Computed values

| crystal | symmetry | case | theory | remark | adsorption energy of CO by HSE06+D4 [eV] |
|---|---|---|---|---|---|
| wurtzite GeSi | P63mc | (21-30) surface, slab: large | the study of adsorption in HSE06+D4 (starting from r2SCAN's structures) | - | -0.68 |
| BaScHfAsSe3 | Pnma | (100) surface | the study of adsorption in HSE06+D4 (starting from r2SCAN's structures) | - | -0.74 |
| RbInO2 | R-3m | (10-14) surface | the study of adsorption in HSE06+D4 (starting from r2SCAN's structures) | - | -1.01 |
| (100)-oriented half-Heusler zirconium nickel tin surface | - | slab: large | the study of adsorption in HSE06+D4 (starting from r2SCAN's structures) | - | -1.94 |
| KBa4LaIn4O12 | Cmmm | (010) surface, slab: large | the study of adsorption in HSE06+D4 (starting from r2SCAN's structures) | - | -0.82 |
| (001)-oriented K2 N6 O6 Sc3 Zr6 surface | Cm, No. 8 | - | the study of adsorption in HSE06+D4 (starting from r2SCAN's structures) | on one of two sides that nearly tie | -0.15 |
| (100)-oriented As4 Ni1 Pt1 Rb4 surface | C2/m, No. 12 | slab: large | the study of adsorption in HSE06+D4 (starting from r2SCAN's structures) | - | -0.64 |
| (110)-oriented Ag2 In2 S8 Sc1 Ta1 surface | P2221, No. 17 | slab: large | the study of adsorption in HSE06+D4 (starting from r2SCAN+rVV10's structures) | - | -0.65 |